Computed values

At the rev-vdW-DF2 level, a sheet of WMoSe4 shows an ionization potential (IP) of 5.43 eV.
According to DFT-HSE06, the (10-10) surface plane of HgS (space group P6₃mc) (7.4 Å thick) has an ionization potential (IP) of 6.13 eV. Measurements on HgS (phase not stated) find an ionisation energy of 5.9 eV (photoelectric threshold).
At the DFT-PBEsol level, a (001)-oriented film of BaCl₂ (roughly 9 Å in thickness, outermost Cl sites occupied by Br) shows an ionization potential (IP) of 6.85 eV.
According to HSE06@PBE, a free-standing 2D crystal of InTe (space group P-6m2) (1L) has an ionization potential (IP) of 5.76 eV.
At the PBE0@PBE level, the (010) surface plane of ordered ZnS₀.₇₅Se₀.₂₅ (space group Cm) (5.8 Å thick) shows an ionization potential (IP) of 7.27 eV.
At the HSE03 level, the (11-20) surface plane of RbAsF₆ (space group R-3) (3.9 Å thick) shows an ionization potential (IP) of 10.79 eV.
According to DFT-HSE06, a free-standing 2D crystal of W₂MoTe₃Se₃ (remark: doubtful) has an ionization potential (IP) of 5.40 eV.
At the DFT-r2SCAN level, the (11-20) surface of Pb2TeS (space group R-3m) (8.7 Å film) shows an ionization potential (IP) of 4.82 eV.